{"compound": "Ga6InAlTe6Se2", "space_group": "Cm", "method": "OFR2", "remark": "doubtful: it includes the strain energy of another functional's geometry", "energy of formation [eV per atom]": -0.45}
{"compound": "ordered Ti2In0.5Ga0.5", "space_group": "C2/m", "method": "DFT-LDA", "remark": "doubtful: it includes the strain energy of another functional's geometry", "energy of formation [eV per atom]": -0.27}
{"compound": "MgGeAsP", "space_group": "I2_12_12_1", "method": "DFT (PBEsol)", "energy of formation [eV per atom]": -0.26}
{"compound": "CrAsTe", "space_group": "Pca2_1", "method": "HSE06 hybrid DFT", "energy of formation [eV per atom]": -0.39}
{"compound": "CaHSBr", "space_group": "P6_3mc", "method": "HSE06 hybrid DFT", "energy of formation [eV per atom]": -1.49}
{"compound": "TaSn2S4Se2", "space_group": "C2/m", "system": "sheet, 1 layer", "method": "HSE06+D3(BJ)", "remark": "doubtful: it includes the strain energy of another functional's geometry", "energy of formation [eV per atom]": -0.55}
{"compound": "Pb2SiGe7", "space_group": "Imm2", "method": "r2SCAN meta-GGA", "energy of formation [eV per atom]": 0.14}
{"compound": "Mn3Nb2Ti", "space_group": "P4/mmm", "method": "AM05", "remark": "doubtful: it includes the strain energy of another functional's geometry", "energy of formation [eV per atom]": -0.20}